Simulation summary

Q: What does r2SCAN give for NiRh3La2As4 (P-4m2)?
A: The cell parameter a is 4.347 angstrom and the length of lattice vector c is 9.730 angstrom.

Task: estimate the r2SCAN result for In(Si) in scheelite-type ZrSiO4 (1 of 10 replaced).
Answer: cell parameter a 4.791 angstrom, length of lattice vector c 10.55 angstrom, average distance from the impurity site to the 4 nearest atoms 2.014 angstrom and change in average atomic volume 2.401 %

Q: What does r2SCAN give for AlZn2Pt4La (R-3m)?
A: The cell parameter a is 4.294 angstrom and the length of lattice vector c is 26.27 angstrom.

Q: What does r2SCAN give for Ni2Pt4GeSi2 (Pm)?
A: The cell parameter a is 6.332 angstrom, the unit cell dimension b is 3.565 angstrom and the length of lattice vector c is 6.346 angstrom.

Task: estimate the r2SCAN result for Hf(Ta) (13-fold site) in MnTa3 (P4/mmm) (1 of 24 replaced).
Answer: cell parameter a 3.126 angstrom, length of lattice vector c 6.651 angstrom, average distance from the impurity site to the 13 nearest atoms 2.917 angstrom and change in average atomic volume 0.561 %

Q: What does r2SCAN give for Re substituting for W (site 1 of 2) in TaW4Si10 (I4/mmm) (12.5% Re)?
A: The cell parameter a is 3.219 angstrom, the length of lattice vector c is 39.28 angstrom, the average distance from the impurity site to the 10 nearest atoms is 2.618 angstrom and the change in average atomic volume is -0.343 %.

Task: estimate the r2SCAN result for Ti(Zr) (7-fold site) in Zr5Te4 (I4/m) (1 of 15 replaced).
Answer: cell parameter a 10.83 angstrom, length of lattice vector c 3.870 angstrom, average distance from the impurity site to the 7 nearest atoms 2.940 angstrom and change in average atomic volume -0.896 %

Q: What does r2SCAN give for AlPtRuMo5 (Pmm2)?
A: The cell parameter a is 4.919 angstrom, the unit cell dimension b is 4.950 angstrom and the length of lattice vector c is 4.962 angstrom.

Q: What does r2SCAN give for Cs(K) (12-fold site) in Tl13Na3K8 (R-3m) (1 of 8 replaced)?
A: The cell parameter a is 11.23 angstrom, the length of lattice vector c is 23.59 angstrom, the average distance from the impurity site to the 12 nearest atoms is 3.796 angstrom and the change in average atomic volume is 2.767 %.

Task: estimate the r2SCAN result for B(C) (next to 4 W) in TiW2SiC4 (P3m1) (1 of 16 replaced).
Answer: cell parameter a 3.214 angstrom, length of lattice vector c 10.99 angstrom, average distance from the impurity site to the 4 nearest atoms 2.113 angstrom and change in average atomic volume 0.533 %

Q: What does r2SCAN give for ordered InAs0.4Sb0.6 (Cm)?
A: The cell parameter a is 14.98 angstrom, the unit cell dimension b is 4.504 angstrom and the length of lattice vector c is 11.06 angstrom.

Q: What does PBEsol give for NpOS (P4/nmm)?
A: The cell parameter a is 3.742 angstrom and the length of lattice vector c is 6.600 angstrom.
In the lab, it shows a = 3.82, c = 6.64 Å (PbFCl type).

Q: What does PBEsol give for Ru(Co) (next to 4 Co and 8 Pt) in NiPdPt2Co2 (P4mm) (doped with 25% ruthenium)?
A: The cell parameter a is 2.660 angstrom, the length of lattice vector c is 11.02 angstrom, the average distance from the impurity site to the 12 nearest atoms is 2.664 angstrom and the change in average atomic volume is 1.522 %.

Task: estimate the r2SCAN result for InAg2Mg2 (P4/mbm).
Answer: cell parameter a 7.562 angstrom, length of lattice vector c 3.457 angstrom, volumetric mass density 6.371 g cm⁻³, mean nearest-neighbour distance 2.818 angstrom and shortest interatomic distance d_min 2.787 angstrom

Q: What does r2SCAN give for In(Zn) in ZnPtSr (P6_3/mmc) (1 of 8 replaced)?
A: The cell parameter a is 4.389 angstrom, the length of lattice vector c is 8.661 angstrom, the average distance from the impurity site to the 3 nearest atoms is 2.640 angstrom and the change in average atomic volume is 2.010 %.

Q: What does PBEsol give for Sn2CdPb3S6 (P-1)?
A: The cell parameter a is 4.099 angstrom, the unit cell dimension b is 8.193 angstrom and the length of lattice vector c is 9.136 angstrom.

Q: What does HSE06 give for ordered Cs0.2Rb0.8F (C2/m)?
A: The cell parameter a is 13.53 angstrom, the unit cell dimension b is 4.075 angstrom, the length of lattice vector c is 10.00 angstrom, the volumetric mass density is 3.945 g cm⁻³, the mean nearest-neighbour distance is 2.828 angstrom and the β (conventional cell) is 119.5 °.

Q: What does HSE06 give for Ag3Rb2CsAs2 (R-3m)?
A: The cell parameter a is 6.335 angstrom, the length of lattice vector c is 22.03 angstrom, the volumetric mass density is 5.058 g cm⁻³, the mean nearest-neighbour distance is 2.981 angstrom and the average nearest-neighbor distance around As (CN = 3) is 2.551 angstrom.

Q: What does r2SCAN give for Sb(Ge) (site 1 of 3) in MnCu3La2Ge4 (C222) (1 of 12 replaced)?
A: The cell parameter a is 6.058 angstrom, the unit cell dimension b is 6.093 angstrom, the length of lattice vector c is 10.24 angstrom, the average distance from the impurity site to the 4 nearest atoms is 2.605 angstrom and the change in average atomic volume is 1.722 %.

Task: estimate the PBEsol result for Mn(Fe) in Ga2Co3Fe (P4/mmm) (1 of 4 replaced).
Answer: cell parameter a 2.844 angstrom, length of lattice vector c 8.417 angstrom, average distance from the impurity site to the 8 nearest atoms 2.436 angstrom and change in average atomic volume 0.070 %

Q: What does r2SCAN give for Cd substituting for Cr in C15 NbCr2 (Fd-3m) (1 in 16)?
A: The cell parameter a is 6.968 angstrom, the average distance from the impurity site to the 6 nearest atoms is 2.618 angstrom and the change in average atomic volume is 2.326 %.

Task: estimate the HSE06 result for ScAl3N4 (Amm2).
Answer: cell parameter a 3.171 angstrom, unit cell dimension b 6.378 angstrom and length of lattice vector c 9.001 angstrom

Task: estimate the r2SCAN result for GaPt9Mg2 (P4/mmm).
Answer: cell parameter a 3.921 angstrom and length of lattice vector c 11.79 angstrom

Q: What does r2SCAN give for Pt(Pd) (5-fold site) in Sn2Pd4Mg (R-3m) (1 of 16 replaced)?
A: The cell parameter a is 4.462 angstrom, the length of lattice vector c is 21.89 angstrom, the average distance from the impurity site to the 5 nearest atoms is 2.693 angstrom and the change in average atomic volume is 0.029 %.

Task: estimate the r2SCAN result for TaSi2 (P3_112).
Answer: cell parameter a 4.778 angstrom and length of lattice vector c 6.559 angstrom

Q: What does r2SCAN give for Br substituting for S in CuZn2GaS4 (I-42m) (12.5% Br)?
A: The cell parameter a is 5.422 angstrom, the length of lattice vector c is 10.95 angstrom, the average distance from the impurity site to the 4 nearest atoms is 2.618 angstrom and the change in average atomic volume is 5.401 %.

Q: What does r2SCAN give for ordered In0.5Ga0.5As (Pmm2)?
A: The cell parameter a is 4.157 angstrom, the unit cell dimension b is 12.56 angstrom and the length of lattice vector c is 5.866 angstrom.

Q: What does r2SCAN give for Ta substituting for Zr (site 2 of 2) in CaZrGeO5 (P-1) (1 in 4)?
A: The cell parameter a is 5.551 angstrom, the unit cell dimension b is 5.838 angstrom, the length of lattice vector c is 7.441 angstrom, the average distance from the impurity site to the 6 nearest atoms is 2.015 angstrom and the change in average atomic volume is -0.632 %.

Task: estimate the r2SCAN result for YNi2Al2 (I4/mmm).
Answer: cell parameter a 4.053 angstrom, length of lattice vector c 19.77 angstrom, volumetric mass density 5.323 g cm⁻³, mean nearest-neighbour distance 2.530 angstrom and shortest interatomic distance d_min 2.370 angstrom

Q: What does r2SCAN give for Ca(Y) in hexagonal YSi2 (1 of 8 replaced)?
A: The cell parameter a is 4.075 angstrom, the length of lattice vector c is 4.013 angstrom, the average distance from the impurity site to the 12 nearest atoms is 3.105 angstrom and the change in average atomic volume is 0.520 %.

Task: estimate the r2SCAN result for L21 AlPd2Ti.
Answer: cell parameter a 6.211 angstrom

Task: estimate the r2SCAN result for Al2PAs (C222).
Answer: cell parameter a 5.577 angstrom, unit cell dimension b 16.72 angstrom and length of lattice vector c 5.576 angstrom